## isolated H atom on free-standing pristine single-layer 1H-MoS2
transition-state theory on HSE06-D3(BJ) on r2SCAN+rVV10 geometries results
remark: not checked against measurements; the atom probably desorbs more easily than it passes; rough, by a factor of ten or more; no tunnelling
log10 of the hopping rate in 1/s over the barrier through the sheet, from the landing position at 25 °C: -2.5
log10 of the hopping rate in 1/s over the barrier through the sheet, from the landing position at 400 °C: 6.2

## single hydrogen atom on a suspended single-layer 1H-WSe2 membrane with one selenium atom missing from its upper side
transition-state theory on HSE06-D3(BJ) on r2SCAN+rVV10 geometries results
remark: not checked against measurements; the highest hop lies on one face, not in the crossing; rough, by a factor of ten or more; no tunnelling
log10 k in s⁻¹ for penetration from the landing site, arrival from above, 25 °C: -29.8
log10 k in s⁻¹ for penetration from the landing site, arrival from above, 400 °C: -5.8

## one Se atom on free-standing graphene with a divacancy rebuilt as three pentagons and three heptagons
transition-state theory on rev-vdW-DF2 on r2SCAN+rVV10 geometries results
remark: not checked against measurements; bonds of the sheet break open; the atom probably desorbs more easily than it passes; rough, by a factor of ten or more; no tunnelling
log10 of the hopping rate in 1/s over the barrier through the sheet, from the landing position at 25 °C: -69.9
log10 of the hopping rate in 1/s over the barrier through the sheet, from the landing position at 400 °C: -24.6

## one F atom on free-standing graphene with a divacancy rebuilt as three pentagons and three heptagons
transition-state theory on RPBE-D3(0) on r2SCAN+rVV10 geometries results
remark: not checked against measurements; bonds of the sheet break open; the atom probably desorbs more easily than it passes; rough, by a factor of ten or more; no tunnelling
log10 of the hopping rate in 1/s over the barrier through the sheet, from the landing position at 25 °C: -70.7
log10 of the hopping rate in 1/s over the barrier through the sheet, from the landing position at 400 °C: -24.4